Computed values

Calculations on Ca4Zr4Ge7SiO28 (P1) with r2SCAN meta-GGA yield a compression modulus of 128 GPa. Calculations on CaZrP2 (R-3m) with r2SCAN meta-GGA yield a compression modulus of 86 GPa. With r2SCAN meta-GGA, we obtain for vanadium arsenide (Cmcm) a compression modulus of 108 GPa. Calculations on SrCu4Ga2 (I4/mcm) with r2SCAN meta-GGA yield a compression modulus of 93 GPa.